{"compound": "monoclinic Al4HgSb4Te", "space_group": "No. 8", "method": "GGA-PBEsol", "effective mass of electrons [mₑ]": 0.07}
{"compound": "reidite (ZrSiO4)", "space_group": "No. 88", "system": "Fe substituting for Si, 1 of 8 replaced", "method": "PBEsol+DMFT", "largest long-lived d-shell local moment in the paramagnetic state [μB]": 3.727, "maximum short-time (τ = 0) d-shell moment [μB]": 3.852}